Crystal, System, Method, Remark, ΔE‡ relative to the adsorbed state [eV]
hydroxylated α-quartz SiO2(0001) with 9.7 geminal silanols per nm², "etch step (*O)2Si(OH)2 + HF(g) + NH3(g) → (*O)SiF(OH)2 + *OH + NH3(g) (HF breaking the Si-O back bond, with NH3 as the proton's relay), simulation cell with a 1.44 nm² cross-section parallel to the surface", ωB97M-V//r²SCAN+rVV10, r2SCAN+rVV10 missed its lab check on barriers; a lower path may exist, 1.42